At the HSE06 level, AgCuCdCl4 [Imma] shows a calculated minimum direct energy gap of 2.11 eV and a calculated band gap with SOC of 2.10 eV.

According to r2SCAN+rVV10, C27H20Br2O3 [P1] has a shear modulus G of 4.1 GPa, a Young's modulus of elasticity of 11.1 GPa, a Poisson ratio (ν) of 0.35, a theoretical density of 1.68 g/cm³, a K of 12.0 GPa and an A^U of 2.1.